Calculated properties

formula; system; method; remark; shortest interatomic distance from Co [Å]
additional cobalt atom in the amorphous La2Hf2O7 matrix; q = 0, average of the lowest-energy sites of the cells; r²SCAN; "this method missed its lab check; a learned potential made the glass"; 1.79
additional cobalt atom in the amorphous Al3O3N matrix; q = +2, average of the lowest-energy sites of the cells; r²SCAN; "this method missed its lab check; a learned potential made the glass"; 1.90